NaCrSSe (R3m), neutral Na vacancy, 28-atom cell, from the pure elements / PBE / formation energy: 1.96 eV
tetragonal hafnium(IV) oxide, neutral Hf-site vacancy, 24-atom host supercell / LDA / computed widest gap near the Fermi level: 3.635 eV / computed gap between filled and empty levels: 0.000 eV; vs measured: undoped HfO2 (monoclinic, P21/c): band gap = 5.8 eV
ordered Ge₀.₅Sn₀.₅C (112̄0) surface (R3m), thickness t = 6.8 Å / PET-OMat-S (machine-learned potential) / surface energy: 0.72 J/m2
LuSc₃S₄ (Pm3̄m) / PBE / longitudinal speed of sound in a polycrystal: 5.841 km/s / transverse speed of sound in a polycrystal: 3.252 km/s / elastic Debye temperature: 409.4 K
Cd₄Hg₂Se₅S (P3m1) / PET-OMat-S (machine-learned potential) / formation energy: -0.48 eV/atom
ordered Ge₀.₂₅Si₀.₇₅ (112̄0) surface (P3m1), film thickness: 7.7 Å, termination: H / PBE / ionization energy: 4.76 eV
ordered Mg₀.₅Zn₀.₅O (I4₁/amd), neutral Mg-site vacancy, 32-atom cell, chemical potentials of the pure elements / PBEsol / formation energy: 7.18 eV
CdHgSSe (Pmm2), neutral Se-site vacancy, 32-atom host supercell / PBE / mean outward shift of the defect site's first shell of neighbours: -0.117 Å / largest shift of a host atom: 0.787 Å
TiO2 (Pnma), (010) surface, 3.8 Å film / PBE / surface energy: 0.30 J/m2; vs measured: TiO2 (rutile, P42/mnm): mean surface energy = 2.2 J/m² (anhydrous surface)
dithallium oxide (Tl₂O), neutral O-site vacancy in a sheet, 36-atom host supercell / r2SCAN / computed widest gap near the Fermi level: 0.479 eV / computed gap between filled and empty levels: 0.058 eV
SnGeHf2O6, sheet / optB88-vdW (remark: doubtful) / ionization energy: 5.99 eV
manganese monophosphide (MnP), (100) surface slab, around 10 Å in thickness / r2SCAN (remark: doubtful) / work function: 4.97 eV